{"formula": "an O vacancy with added 2 H near the interface of amorphous HfO2 on amorphous SiO2", "case": "0.3 Å into the amorphous HfO2 from interface 1", "xc": "TASK", "remark": "one site in one model; the passivant doesn't stay bonded at the defect; a nearby site is lower; a lower state of another sort isn't counted; an unsure charge correction; the same calculation in HSE06 missed its lab check", "+4/+2 CTL referenced to the VBM of amorphous HfO₂ [eV]": 1.63}